First-principles data

Calculations on In₅C₃N [P6₃mc, no. 186] (-0.75% (101̄0) biaxial strain) with PBEsol yield an energy difference ΔE with respect to the unstrained lattice of 0.891 meV per atom and an average in-plane stress (tensile positive) of -1.228 GPa.
Calculations on Mg3Zn3S4Se2 [P3m1] (+2% uniaxial strain along [1-100], other dimensions held) with PET-MAD-S 1.6 (machine-learned potential) yield an energy difference ΔE with respect to the unstrained lattice of 2.574 meV per atom and a tension-positive uniaxial stress of 1.847 GPa.
With r²SCAN+rVV10+SOC, we obtain for AlInAuCuTe₄ [I4̄, no. 82] (+1.6% (110) biaxial strain) an energy difference ΔE with respect to the unstrained lattice of 4.386 meV per atom and an average in-plane stress (tensile positive) of 1.472 GPa.
With PET-OMat-S+D3(BJ) (machine-learned potential), we obtain for Al₃GaInSb₅ [Cm, no. 8] (+1.6% biaxial strain in (001), no Poisson relaxation) an energy difference ΔE with respect to the unstrained lattice of 5.304 meV per atom and an average in-plane stress (tensile positive) of 1.689 GPa.
Calculations on Nb₃TaGa₄O₁₆ [C2, no. 5] (-1.2% axial strain in the [001] direction) with PBEsol yield an energy difference ΔE with respect to the unstrained lattice of 1.348 meV per atom and a tension-positive uniaxial stress of -3.096 GPa.
Calculations on ReRb₃O₄ [Imm2, no. 44] (+2.4% axial strain in the [001] direction) with MACE-MPA-0+D3(BJ) (machine-learned potential) (remark: doubtful: it relaxed to a cell whose proportions differ from the given one's by over 8%) yield an energy difference ΔE with respect to the unstrained lattice of 1.202 meV per atom and a tension-positive uniaxial stress of 0.704 GPa.
Calculations on PdHF₆ [C2/m, no. 12] (-1.5% (001) biaxial strain) with optB88-vdW yield an energy difference ΔE with respect to the unstrained lattice of 0.992 meV per atom and an average in-plane stress (tensile positive) of -0.954 GPa.
With PBEsol, we obtain for Zr₂AuAg₃K₄S₈ [C2, no. 5] (+1.6% axial strain in the [001] direction) an energy difference ΔE with respect to the unstrained lattice of 0.369 meV per atom and a tension-positive uniaxial stress of 0.312 GPa.